DFT results

r2SCAN+rVV10 predicts that a neutral Se vacancy in Ga2SiSe [I-42d] has a total magnetic moment change ΔM upon vacancy formation of 0.00 μB.